Simulation summary

MoC/HfO2 (2.5 nm)/SiO2 (0.7 nm) with 1 Sc in the cap plane | VASP (PBE) | threshold voltage: -0.305 V | log10 of the gate leakage: -4.02 A/cm² | channel charge: 14.6 10¹²/cm² | effective work function: 3.91 eV